{"formula": "Ag5Ba2YS6 (silver barium yttrium sulfide)", "sg": "C2/m", "xc": "r2SCAN, with a core hole", "mean S 2p3/2 BE (with core hole) [eV]": 160.92, "maximum S 2p3/2 BE difference between sites [eV]": 0.24}